Simulation summary

At the PET-OMat-S (machine-learned potential) level, W2IrPt [I4/mmm] (remark: without LO-TO splitting) shows a highest zone-center phonon frequency of 187 cm⁻¹.

According to PBEsol, CdMgZnSSe2 [Cc] (+1.5% uniaxial strain along [010]) has a calculated smallest direct gap of 1.500 eV.